First-principles data

HSE06+D3(BJ) gives a two-dimensional structure of monoclinic VSn₃S₃Se₅ (Pm, monoclinic) (thickness of 2 layers) (remark: doubtful) a valence band maximum below the vacuum level of 6.16 eV.
HSE06 gives a (001)-oriented surface of monoclinic InGa₂AlO₆ (C2/c, monoclinic) (5.2 Å thin film) a valence band maximum below the vacuum level of 8.05 eV.
r2SCAN+D3(BJ)-ATM gives a (100)-oriented surface of tetragonal Cs₂RhF₄Cl₂ (I4/mmm, tetragonal) (13.8 Å thin film) a valence band maximum below the vacuum level of 6.64 eV.
PBEsol gives a (11-20)-oriented surface of hexagonal FrYO₂ (P6₃/mmc, hexagonal) (7.1 Å thin film) a valence band maximum below the vacuum level of 3.08 eV.
HISS predicts that a (11-20)-oriented surface of trigonal SrZn₂F₆ (P-31m, trigonal) (10.6 Å thin film) has a valence band maximum below the vacuum level of 10.13 eV.
HSE06 predicts that a (010) film of HCdOF (about 11 Å thick (on the ordered crystal's own axes), with Br for the outermost F) has a valence band maximum below the vacuum level of 7.12 eV.
PBEsol predicts that a (11-20)-oriented surface of rhombohedral In₂Ga₂N₃As (R3m, rhombohedral) (5.3 Å thin film) has a valence band maximum below the vacuum level of 5.01 eV.
HISS gives a (110)-oriented surface of orthorhombic InGa₂Sb₃ (Cmc2₁, orthorhombic) (8.6 Å thin film) a valence band maximum below the vacuum level of 5.25 eV.
LDA predicts that a (100)-oriented surface of monoclinic InSeO₃F (P2₁/m, monoclinic) (8.4 Å thin film) has a valence band maximum below the vacuum level of 7.96 eV.
HISS predicts that a (100)-oriented surface of orthorhombic Ga₃Al₂P₃Sb₂ (Imm2, orthorhombic) (6.1 Å thin film) has a valence band maximum below the vacuum level of 5.82 eV.
PBEsol predicts that a (100)-oriented surface of orthorhombic BaMg₂O₃ (Immm, orthorhombic) (8.9 Å thin film) has a valence band maximum below the vacuum level of 4.23 eV.
PBEsol gives the (010) surface of RbCl2F (Cm) (11.5 Å film) a valence band maximum below the vacuum level of 6.14 eV.
r2SCAN gives a thin film exposing the (110) face of Tl₅BiTe₄ (thickness: approx. 9 Å, indexing: ordered cell) a valence band maximum below the vacuum level of 4.60 eV.
PBEsol predicts that a (11-20)-oriented surface of hexagonal K₄MgCdSn₂ (P-6m2, hexagonal) (10.4 Å thin film) has a valence band maximum below the vacuum level of 2.85 eV.
MS-PBEl predicts that a (100)-oriented surface of monoclinic InGa₂Al₃P₆ (C2, monoclinic) (17.6 Å thin film) has a valence band maximum below the vacuum level of 5.65 eV.
r2SCAN+rVV10 gives a (11-20)-oriented surface of trigonal RaCoO₆At (P312, trigonal) (5.2 Å thin film) a valence band maximum below the vacuum level of 5.66 eV.